| Compound | Space group | System | Theory | Remark | Result |
|---|---|---|---|---|---|
| P at the Σ11 [1$\bar{1}$0] symmetric tilt grain boundary with (113) boundary plane in fcc Cu | - | substituting for Cu, 4.72 solute atoms per nm² | LAK + Landauer transport | the same calculation in r2SCAN missed its lab check on pure metals' clean boundaries; may not be converged | Δγ$_{GB}$ (specific resistance change from the clean GB) 0.428 fΩ m²; Sharvin-corrected specific resistance 0.495 fΩ m²; mean electron reflection probability 35.9 %; area-normalised Landauer conductance, G/A 0.7252 ×10¹⁵ S/m² |
| amorphous SiO$_2$ with 4.1 OH/nm² | - | reaction tBuCOOH → O2CtBu* + H* (by O-H scission, opening one of the surface's Si-O bonds; tBuCOOH = pivalic acid), 1.45 nm² cell | HSE06-D3(BJ)//r2SCAN+rVV10 | r2SCAN+rVV10 missed its lab check on barriers; one patch of a glass that a learned potential made; the slab has a lower form | E$_a$ from the adsorbed state 1.33 eV; transition-state level, with the zero of energy at the separated reactants -0.03 eV |
| zinc-blende AlAs | F-43m | Al on As's site, in its lowest form at each charge | HSE06 | not checked against measurements | defect level E(+1/0) − E$_v$, hydrostatic strain with ΔV/V₀ = -1.5% 0.748 eV; defect level E(+1/0) − E$_v$, hydrostatic strain with ΔV/V₀ = +1.5% 0.755 eV; E$_v$-referenced +1/0 charge-state transition energy at -2% biaxial strain in the (001) plane, most favourable orientation 0.538 eV; E$_v$-referenced +1/0 charge-state transition energy at +2% biaxial strain in the (001) plane, most favourable orientation 0.591 eV; thermodynamic transition level (+1/0) relative to the valence band maximum, uniaxial stress along [110] giving -1% strain, energetically preferred orientation 0.671 eV; thermodynamic transition level (+1/0) relative to the valence band maximum, uniaxial stress along [110] giving +1% strain, energetically preferred orientation 0.684 eV |
| non-crystalline In–Ga–Zn oxide with [In]:[Ga]:[Zn] = 3:2:1 | - | interstitial H (charge 0; as H on metal; nearest metals Ga at 1.9 Å, In at 2.4 Å, In at 2.5 Å, In at 2.6 Å and Ga at 2.9 Å) | HSE06 on r2SCAN geometries | not checked against measurements; a learned potential made the glass; this form is never the stable one in HSE06 | In, Ga and H hyperfine-induced ESR width (SD of the full spectrum about its centre) 29.1 mT; standard deviation of the complete electron paramagnetic resonance line shape from hyperfine coupling to all indium, gallium and hydrogen nuclei but the single largest contributor 22.0 mT; normalized participation ratio of the spin density (~170-atom cell) 0.027 |
| otherwise H-terminated 4H-SiC(0001) with bilayer steps | - | reaction NH3(g) → NH2* + H* (dissociative adsorption) at two neighbouring atoms of a step's edge (bare C and bare C), 2.62 nm² cell | rev-vdW-DF2//r2SCAN+rVV10 | not checked against measurements | binding energy before reaction (negative if bound) -1.34 eV; reaction energy ΔE, separated reactants → product -2.88 eV |
| Al2O3 on GaN(0001) | - | O atom (bonded to 3 Al at 1.74 to 1.88 Å; 2.7 Å from the defect's centre; 2.9 Å into the amorphous Al2O3 from the interface at the Ga face (0001) of GaN) at an O vacancy (charge 0; 4.8 Å into the amorphous Al2O3 from the interface at the Ga face (0001) of GaN) in a stack | HSE06 | one small model of the interface; the glass has partly ordered | q_O (IAO, ground state) -0.91 e |
| bare noncrystalline HfO$_2$ | - | reaction [C4H9S]* + MoO2Cl2 → Cl* + [C4H9S]MoO2Cl at a full inhibitor layer of butanethiol (bound by BuSH → C4H9S* + H*; 0.8 per nm²), 1.19 nm² cell, gas at 10 Pa | transition-state theory on optB88-vdW//r2SCAN+rVV10 | not checked against measurements; in the adsorbed product the ligand only bridges to the surface; one patch of a glass that a learned potential made; with estimated vibrations | E$_a$,des of the gaseous product at 400 °C (Arrhenius) 1.42 eV; log10[k$_{des}$(product) (s⁻¹)] at 400 °C 9.6 |
| an O vacancy near the interface of amorphous HfO2 on amorphous InGaZnO4 | - | 1.1 Å into the amorphous HfO2 from interface 1 | HISS | one site in one model; one charge is only metastable; the same calculation in HSE06 missed its lab check | +1/0 trap level above the valence band edge of amorphous InGaZnO$_4$ 4.74 eV |
| reaction Mo(CH$_2$CHCHCH$_2$)* + O* → Mo* + CH$_2$CHCH(CH$_2$)O* on Mo(110) | - | - | optB88-vdW//rev-vdW-DF2 | the same calculation in rev-vdW-DF2 missed its lab check; the path may rise further; a much lower path may exist; only an estimate, as no saddle converged | transition-state energy relative to the separately adsorbed reactants 2.96 eV |
| an isolated pair of neutral Ne and Ti atoms | - | lowest electronic state found | scalar-relativistic r2SCAN | - | gap from the lowest to the next electron configuration found with the atoms 0.125 Å apart 0.20 eV; gap from the lowest to the next electron configuration found with the atoms 0.15 Å apart 0.24 eV; gap from the lowest to the next electron configuration found with the atoms 0.2 Å apart 0.12 eV; gap from the lowest to the next electron configuration found with the atoms 0.45 Å apart 0.26 eV; gap from the lowest to the next electron configuration found with the atoms 0.6 Å apart 0.94 eV; gap from the lowest to the next electron configuration found with the atoms 0.7 Å apart 0.23 eV |
| pristine ruthenium (0001) substrate | - | Mo atom (in ClMoO; bonded to O and Cl, and to 2 Ru of the surface) of reacted MoOCl4 (split into ClMoO (on Ru) and 3 × Cl (on Ru)), coverage 0.99 per nm² | r2SCAN on r2SCAN+rVV10 geometries | other products may be lower | Bader effective charge of molybdenum in the ground state 1.39 e; Mo Bader charge (core-hole state, incl. hole charge) 0.97 e; change in adsorbate Bader electron population from the ground state to the core-hole state (overestimates electron transfer) 1.26 |
| W_3 cluster supported on a WS$_2$ monolayer | - | lowest flat-lying form | r2SCAN+rVV10 | the flat form isn't level | minimum W–W distance within the cluster 2.20 Å; shortest distance to a surface S atom 2.30 Å; net atomic charge summed over the cluster, Bader method 1.27 e; cluster-projected net spin moment, Hirshfeld scheme 0.1 μB; cluster–substrate binding energy excluding the relaxation of the detached cluster (positive = bound) 3.35 eV |
| gaseous SnClBr | - | name: bromochlorotin | binary-encounter-Bethe (BEB) theory on Hartree-Fock orbitals with an ωB97M-V threshold | not checked against measurements | electron-impact ionization rate constant (Maxwellian EEDF, T$_e$ = 2 eV) 3.7e-16 m³/s; electron-impact ionization rate constant (Maxwellian EEDF, T$_e$ = 3 eV) 3.1e-15 m³/s; electron-impact ionization rate constant (Maxwellian EEDF, T$_e$ = 5 eV) 1.9e-14 m³/s; electron-impact ionization rate constant (Maxwellian EEDF, T$_e$ = 10 eV) 9.2e-14 m³/s |
| atomic Co on the Co/Si-terminated CoSi(100) surface | - | 1.17 nm² cell | optB88-vdW//rev-vdW-DF2 | not checked against measurements; lies above a mixture of thinner and denser layers in rev-vdW-DF2 | ΔE$_f$ per adsorbate at 17.9 nm^-2 vs. Co(s), mean 0.41 eV |
| the aqueous cleavage of the Si-O bond of Si(NHSiH3)(OSiH3)(OH)-OSiH3 (a cluster model of silicon oxynitride) by HF with H3O⁺ | - | 3 further explicit waters, etchant at 1 mol/L, its parts already together, associative path | ωB97M-V/SMD//B3LYP-D4 | this method missed its lab check; the change with temperature is unreliable | Gibbs energy of activation at 80 °C taken as the largest increase from the reactants or any preceding minimum 40.7 kJ/mol; lg(k/s⁻¹) per bond from Eyring theory at 80 °C and c(preassociated etchant) = 1 mol/L 6.8 |
| hydrogen-covered GaN(000$\bar{1}$) | - | reaction GaH(g) + H* → GaH2* (insertion in a surface bond) at a surface N atom, H on three top atoms in four, 1.05 nm² cell | transition-state theory on rev-vdW-DF2//r2SCAN+rVV10 | not checked against measurements | log10 of the reaction rate per free site in s⁻¹ from the gas at 1 Torr and 700 °C 3.8; log10 of the reaction rate per free site in s⁻¹ from the gas at 1 Torr and 900 °C 3.8; log10 of the reaction rate per free site in s⁻¹ from the gas at 1 Torr and 1100 °C 3.8; log10 of the surface reaction rate constant in s⁻¹, starting from the adsorbed state, at 700 °C 7.3; log10 of the surface reaction rate constant in s⁻¹, starting from the adsorbed state, at 900 °C 8.3; log10 of the surface reaction rate constant in s⁻¹, starting from the adsorbed state, at 1100 °C 9.0 |
| low-density non-crystalline InGaZnO$_4$ (mass density 5.24 g/cm³) | - | Ga atom (neighbours O at 1.81, 1.81, 1.85 and 1.94 Å; nearest metal Zn at 3.02 Å; 2.34 Å from the defect) at interstitial H (charge +1; as a hydroxyl; nearest metals Ga at 2.3 Å, Zn at 2.6 Å, In at 2.6 Å, Zn at 3.1 Å and Zn at 3.4 Å) | LAK on r2SCAN geometries | such values missed their lab check; a learned potential made the glass | ⁷¹Ga quadrupolar coupling constant C_Q 22.2 MHz; asymmetry parameter η of the electric field gradient tensor 0.19 |
| gas-phase dissociative ionization e⁻ + InMe2(SiH3) → InMe(SiH3)⁺ + CH3 + 2 e⁻ | - | - | r2SCAN-D4//ωB97X-D3(BJ) | not checked against measurements | 0 K thermochemical limit for the reaction 8.39 eV |
| the aqueous reaction H2O + SiH(SiH3)2(OSiH3) → SiH(OH)(SiH3)(OSiH3) + SiH4 | - | undissociated molecules at 1 mol/L in pure water, no explicit solvent | DLPNO-CCSD(T)/CBS//B3LYP-D4 plus ωB97M-V/SMD solvation | checked against only a few measurements | ΔG of reaction (25 °C) -103.9 kJ/mol |
| H-passivated Si(001)-(2×1) with −3.0% biaxial in-plane strain | - | reaction GeH4(g) + H* → GeH3* + H2(g) (exchange with a surface group; the two bonds swap partners) at a surface Si atom, 2.22 nm² cell | r2SCAN+rVV10 | - | change in activation energy on including ZPE, with the adsorbed state as the initial state -0.10 eV; zero-point correction to E$_{TS}$, with the separated reactants as the zero of energy -0.07 eV; change in zero-point energy on adsorption, before reaction 0.03 eV; zero-point correction to ΔE$_{rxn}$, from the separated reactants to the separated products -0.10 eV |
| reaction GeClBr$_3$(g) + e⁻ → GeBr$_3$⁺(g) + Cl(g) + 2e⁻ | - | - | CCSD(T)//ωB97X-D3(BJ) | not checked against measurements | 0 K thermochemical limit for the reaction 11.75 eV |
| amorphous indium gallium oxide with an atomic In:Ga ratio of 1:2 | - | O atom (bonded to 1 In and 3 Ga; 3.25 Å from the defect) at interstitial H (charge +1; as a hydroxyl; nearest metals Ga at 2.3 Å, In at 2.5 Å, In at 2.5 Å, Ga at 2.7 Å and Ga at 2.9 Å) | r²SCAN | such values missed their lab check; a learned potential made the glass | C_Q (e²qQ/h) of ¹⁷O 2.41 MHz; asymmetry parameter η of the electric field gradient tensor 0.79 |
| O vacancy with added N near the amorphous Al$_2$O$_3$/amorphous InGa$_3$Zn$_2$O$_8$ interface | - | 0.4 Å into the amorphous Al2O3 from interface 2 | HSE06 | one site in one model | integrated spin density in charge state +2 1 μB; nearest-neighbour distance of the N atom (N–O), q = +2 1.329 Å; q$_{IAO}$(N), charge state +2 -0.39 e; largest atomic Hirshfeld spin population, on N, charge state +2 0.50 μB |
| gaseous CCl2I⁻ | - | singlet, anion of: dichloroiodomethyl radical | ωB97X-D3(BJ) | - | E$_{ZPE}$ 0.139 eV |
| wurtzite-type Al$_{0.83}$Sc$_{0.17}$N with lanthanum substituted on 8.33% of the cation sites | - | stress-free, one quasi-random Al36Sc8La4N48 cell, lowest unconstrained path found for polarization reversal in 48 formula units | r²SCAN | not checked against measurements | energy barrier to polarisation reversal, ΔE$_b$ 51.3 meV per formula unit |
| non-crystalline In–Ga–Zn oxide with [In]:[Ga]:[Zn] = 1:3:2 | - | O atom (bonded to 1 In, 2 Ga and 1 Zn; 3.83 Å from the defect) at an O vacancy holding one H (charge -1; as H on metal; the missing O was bonded to 1 Ga and 3 Zn; nearest metals Ga at 1.6 Å, Zn at 1.6 Å, Ga at 2.0 Å, Ga at 3.2 Å and Ga at 3.3 Å) | r²SCAN | such values missed their lab check; a learned potential made the glass; it may ionize in a larger cell; metals trap two of the electrons, and in HSE06 such forms are almost never as stable as charge +1 | C_Q (e²qQ/h) of ¹⁷O 3.67 MHz; asymmetry parameter η of the electric field gradient tensor 0.85 |
| gas-phase formation of MoO(CH$_3$)Cl$_3$ and Al(CH$_3$)$_2$Cl from MoOCl$_4$ and Al(CH$_3$)$_3$ via ligand exchange | - | - | transition-state theory with Eckart tunneling on ωB97M-V//ωB97X-D3(BJ) | not checked against measurements; overstated, as the saddle lies below the reactants | log₁₀ reaction probability per collision (100 °C, high-pressure limit) -1.2; log₁₀ reaction probability per collision (200 °C, high-pressure limit) -2.3; log₁₀ reaction probability per collision (300 °C, high-pressure limit) -2.9; log₁₀ reaction probability per collision (400 °C, high-pressure limit) -3.3 |
| the reaction Al(N(CH3)2)2* + RhCl(CO)2* → Al(N(CH3)2)2Cl* + Rh(CO)2* on Al/Rh-terminated RhAl(110) | - | - | harmonic transition-state theory on optB88-vdW//rev-vdW-DF2 | the same calculation in rev-vdW-DF2 missed its lab check on barriers | common logarithm of the rate constant of the forward reaction in s⁻¹ per site, at 200 °C and unit coverages 13.0; common logarithm of the rate constant of the forward reaction in s⁻¹ per site, at 300 °C and unit coverages 13.1; common logarithm of the rate constant of the forward reaction in s⁻¹ per site, at 400 °C and unit coverages 13.1; common logarithm of the rate constant of the back reaction in s⁻¹ per site, at 300 °C and unit coverages 4.2 |
| nickel silicide (Ni$_3$Si) | #221 | γ-line for a rigid shift of 1/2[1$\bar{1}$0] on the (111) plane, between atomic planes 2.00 Å apart | r²SCAN | - | modulus of the Burgers vector for this slip 2.450 Å |
| monoclinic (P21/c) Hf0.5Zr0.5O2 with Sc on 6.25% of the cation sites and compensating vacancies on 1.56% of the O sites | - | clamped to the polar phase's (001) plane at 0% biaxial strain, in its own lowest orientation, one quasi-random Hf15Zr15Sc2O63 cell | HSE06 on r2SCAN+rVV10 geometries | not checked against measurements | energy referenced to the polar Pca21 film -54.6 meV per formula unit |
| Zr4Al3 | P6/mmm | - | r2SCAN+rVV10//rev-vdW-DF2 | not checked against measurements | harmonic formation free energy at 200 °C -0.498 eV atom⁻¹; harmonic formation free energy at 300 °C -0.492 eV atom⁻¹; harmonic formation free energy at 400 °C -0.486 eV atom⁻¹ |
| TiN(100) (clean surface) | - | reaction [C4H9S]* + MoOF4 → F* + [C4H9S]MoOF3* at a full inhibitor layer of butanethiol (bound by BuSH → C4H9S* + ½ H2; 5.6 per nm²), less one molecule per cell,, 1.78 nm² cell | r2SCAN+rVV10 | not checked against measurements; in the adsorbed product the ligand only bridges to the surface; the reference layer relaxed to a lower form | reaction energy with the products still adsorbed, referenced to the separated reactants -2.17 eV |